DFT results

Calculations on Y4CuS2 (Cmcm) with DFT (r2SCAN) yield an electrons per atom (filled shells, Y 4d) of 2.1, a band centre from the Fermi level (filled shells, Y 4d) of -2.28 eV, an electrons per atom (filled shells, Cu 3d) of 9.7, a band centre from the Fermi level (filled shells, Cu 3d) of -3.07 eV, an electrons per atom (filled shells, S 3p) of 4.6 and a band centre from the Fermi level (filled shells, S 3p) of -5.17 eV.

With hybrid DFT (HSE06), we obtain for Rb2SnI2Br4 (I4/mmm) a calculated band gap of 1.52 eV.

Calculations on Zn5Ga (Cmmm) with DFT (r2SCAN) yield a resistivity times mean free path along worst axis of 6.83 ×10⁻¹⁶ Ω m².

Calculations on Y2PdPtIn4 (Amm2) with DFT (r2SCAN) yield a volume of 22.0 Å³/atom.

With DFT (r2SCAN), we obtain for La8RuGa2 (C2/m) an electrons per atom (filled shells, La 5d) of 2.3, a band centre from the Fermi level (filled shells, La 5d) of -1.40 eV, an electrons per atom (filled shells, La 4f) of 0.2, a band centre from the Fermi level (filled shells, La 4f) of -1.10 eV, an electrons per atom (filled shells, Ru 4d) of 7.3 and a band centre from the Fermi level (filled shells, Ru 4d) of -2.12 eV.

With r2SCAN+rVV10, we obtain for AuCl2 (P-1) a distance to the next valence band of 0.24 eV.

Calculations on Sc8Te4Se3S (R-3m) with DFT (r2SCAN) yield an energy of formation of -1.59 eV/atom.

With DFT (r2SCAN), we obtain for ZnIn3 (P4/mmm) a resistivity times mean free path along worst axis of 8.73 ×10⁻¹⁶ Ω m².

Calculations on CrSbPoO6 (P-31c) with r2SCAN+U yield an electrons per atom (filled shells, Cr 3d) of 4.0, a band centre from the valence band top (filled shells, Cr 3d) of -2.02 eV, an electrons per atom (filled shells, Sb 5s) of 0.7, a band centre from the valence band top (filled shells, Sb 5s) of -8.49 eV, an electrons per atom (filled shells, Sb 5p) of 1.0 and a band centre from the valence band top (filled shells, Sb 5p) of -5.37 eV.

Calculations on C11H14ClNO3S (P-1) with hybrid DFT (HSE06) yield a calculated band gap of 4.93 eV.

With DFT (r2SCAN), we obtain for Ag3Ge5P6 (I-43m) a shear modulus of 40.7 GPa, a Young's modulus of 103 GPa, a Poisson ratio of 0.27, a density of 5.21 g/cm³, a hydrostatic bulk modulus of 73.4 GPa and a universal anisotropy index of 0.54.

Calculations on Sc4NS3 (Cmmm) with DFT (r2SCAN) yield a shear modulus of 82.4 GPa, a Young's modulus of 201 GPa, a Poisson ratio of 0.22, a density of 3.73 g/cm³, a hydrostatic bulk modulus of 119 GPa and a universal anisotropy index of 0.25.

Calculations on Y2MgRu5Si2 (P4/mbm) with DFT (r2SCAN) yield a mean Bader charge (Y) of 1.67 e, a mean Bader charge (Mg) of 1.55 e, a mean Bader charge (Ru) of -1.21 e and a mean Bader charge (Si) of 0.58 e.

Calculations on YAsS3 (Ama2) with r2SCAN+rVV10 yield a distance to the next valence band of 0.52 eV.

With DFT (r2SCAN), we obtain for B2 HoZn an electrons per atom (filled shells, Ho 5d) of 2.6, a band centre from the Fermi level (filled shells, Ho 5d) of -1.87 eV, an electrons per atom (filled shells, Zn 3d) of 9.9 and a band centre from the Fermi level (filled shells, Zn 3d) of -7.25 eV.

With r2SCAN+rVV10, we obtain for the 119Sn Mössbauer effect in Rb3Sn4Br12 (Im-3) an isomer shift against CaSnO3 or SnO2 (Sn) of 3.67 mm/s, a quadrupole splitting (Sn) of -0.13 mm/s, a field gradient Vzz (Sn) of 1.57 ×10²¹ V/m² and a field gradient's asymmetry (Sn) of 0.00.